Calculated properties

When Fe2CoNi2 (Cm) is calculated with RPBE, the density of states within about 0.4 eV of the Fermi energy is 1.003 states/eV per atom, the electron spin polarization in an energy window around EF is -59.00 % and the maximum spin magnetic moment on a single atom is 2.691 μB.